## Na2Be4(B2O5)(BO3)2 (P1)
r2SCAN results
atomisation energy per atom: 6.19 eV/atom

## alpha-caesium antimony chloride (No. 150)
r2SCAN results
atomisation energy per atom: 2.97 eV/atom

## Ru (ruthenium metal)
r2SCAN results
atomisation energy per atom: 6.29 eV/atom
experiment: cohesive energy 6.94 eV per atom (hcp, latent heat of sublimation)

## Lu2O3 (Ia-3)
r2SCAN+rVV10 results
atomisation energy per atom: 7.46 eV/atom

## Zn2GeO4 (R-3)
r2SCAN results
atomisation energy per atom: 4.34 eV/atom

## Mg3SrSiN4 (No. 88)
r2SCAN results
atomisation energy per atom: 4.60 eV/atom

## B2 ScPt (Pm-3m)
r2SCAN results
atomisation energy per atom: 6.15 eV/atom

## Bi3O4Cl (No. 15)
r2SCAN results
atomisation energy per atom: 3.76 eV/atom

## NiB (nickel monoboride) (No. 63)
r2SCAN+rVV10 results
atomisation energy per atom: 5.86 eV/atom

## CsBi3Se5 (Pnma)
r2SCAN results
atomisation energy per atom: 2.92 eV/atom

## Li3Al2 (R-3m)
r2SCAN results
atomisation energy per atom: 2.58 eV/atom

## perovskite sodium trifluoromanganate
r2SCAN results
atomisation energy per atom: 4.32 eV/atom

## YVO4 (I41/amd)
r2SCAN results
atomisation energy per atom: 6.64 eV/atom

## zircon-type gadolinium orthovanadate
r2SCAN results
atomisation energy per atom: 6.58 eV/atom

## stannite CZGSe (No. 121)
r2SCAN results
atomisation energy per atom: 3.34 eV/atom

## SnTl2S3 (No. 12)
r2SCAN+rVV10 results
atomisation energy per atom: 3.40 eV/atom

## NiYC2 (No. 38)
r2SCAN results
atomisation energy per atom: 6.44 eV/atom

## HgCs2Se2 (No. 55)
r2SCAN+rVV10 results
atomisation energy per atom: 2.59 eV/atom

## Ir (iridium)
r2SCAN results
atomisation energy per atom: 7.10 eV/atom
experiment: cohesive energy 6.94 eV per atom (fcc)

## KF (Fm-3m)
r2SCAN+rVV10 results
atomisation energy per atom: 3.87 eV/atom
experiment: cohesive energy 3.77 eV per atom

## lawrencite (iron(II) chloride)
r2SCAN+rVV10 results
atomisation energy per atom: 3.66 eV/atom
experiment: cohesive energy 234 kcal/mol (298 K)

## rutile stannic oxide (No. 136), using the r²SCAN-relaxed structure
RPA results
atomisation energy per atom: 4.68 eV/atom
experiment: cohesive energy 330 kcal/mol (atomization energy per formula unit)

## alpha-ThSi2-type lanthanum disilicide
r2SCAN+rVV10 results
atomisation energy per atom: 5.35 eV/atom

## AuEuSb (No. 194)
r2SCAN results
atomisation energy per atom: 3.71 eV/atom

## B3 aluminium phosphide
r2SCAN results
atomisation energy per atom: 4.23 eV/atom
experiment: cohesive energy 4.21 eV per atom (zincblende)

## EuK2SiSe5 (No. 14)
r2SCAN results
atomisation energy per atom: 3.64 eV/atom

## GaBa2Se4 (No. 14)
r2SCAN+rVV10 results
atomisation energy per atom: 4.30 eV/atom

## Fe2Ta (No. 194)
r2SCAN results
atomisation energy per atom: 5.85 eV/atom

## HgBa2S5 (No. 62)
r2SCAN results
atomisation energy per atom: 3.76 eV/atom

## α-manganese(II) orthosilicate
r2SCAN+rVV10 results
atomisation energy per atom: 5.76 eV/atom

## hcp yttrium
r2SCAN+rVV10 results
atomisation energy per atom: 4.34 eV/atom
experiment: cohesive energy 424.7 kJ/mol, or 4.402 eV per atom (heat of sublimation at 298 K)

## defect chalcopyrite ZnGa2S4 (I-4)
r2SCAN results
atomisation energy per atom: 3.60 eV/atom